Simulation summary

Calculations on AuIn3 (Immm) (on the lattice of CuIn3) with r2SCAN+rVV10 (remark: doubtful) yield a mean carrier speed at the Fermi energy of 11.63 10⁵ m/s. With DFT (LDA), we obtain for CuAlO2 (P4mm) a mean carrier speed at the Fermi energy of 1.796 10⁵ m/s. Calculations on NiSe (P42/mmc) (+3% uniaxial strain along [001]) with DFT (r2SCAN) yield a mean carrier speed at the Fermi energy of 1.642 10⁵ m/s, a strain energy per atom of 5.797 meV atom⁻¹ and a uniaxial stress (+ tensile, − compressive) of 3.763 GPa. Calculations on bcc Ag with DFT (r2SCAN) yield a mean carrier speed at the Fermi energy of 14.40 10⁵ m/s, an elastic stiffness coefficient c11 of 93.51 GPa, an elastic stiffness coefficient c12 of 103.2 GPa and an elastic stiffness coefficient c44 of 56.30 GPa. With DFT (PBEsol), we obtain for Fe2PBr (R-3m) (at 6 GPa) a mean carrier speed at the Fermi energy of 1.692 10⁵ m/s and a highest spin magnetic moment among all atomic sites of 0.979 μ_B. Calculations on HfMoN2 (P-6m2, no. 187) (same cell size and shape as HfZrN2) with RPBE (remark: doubtful) yield a mean carrier speed at the Fermi energy of 3.245 10⁵ m/s. With PW91, we obtain for AgCuIr (P3m1, no. 156) (same cell size and shape as CoAgCu) (remark: doubtful) a mean carrier speed at the Fermi energy of 4.177 10⁵ m/s. With PBE+SOC, we obtain for Ag2InSn (P4/mmm, no. 123) (under biaxial strain of +3% in the (001) plane) (remark: doubtful) a mean carrier speed at the Fermi energy of 10.35 10⁵ m/s. With DFT (PBEsol), we obtain for L12 Pt3Ti a mean carrier speed at the Fermi energy of 2.774 10⁵ m/s. Calculations on Al2Nb (Fm-3m, no. 225) with RPBE (remark: doubtful) yield a mean carrier speed at the Fermi energy of 3.779 10⁵ m/s. Calculations on hcp Zn (P63/mmc) (+2% uniaxial strain along [0001], other dimensions held) with PBE+D3(BJ) (remark: doubtful) yield a mean carrier speed at the Fermi energy of 14.96 10⁵ m/s and a strain energy per atom of 1.683 meV atom⁻¹. With DFT (PBE), we obtain for CGeSn2 (P-4m2, no. 115) (under biaxial strain of +1% in the (001) plane) a mean carrier speed at the Fermi energy of 3.616 10⁵ m/s, a strain energy per atom of 1.090 meV atom⁻¹ and a mean in-plane normal stress in the tension-positive convention of 1.027 GPa.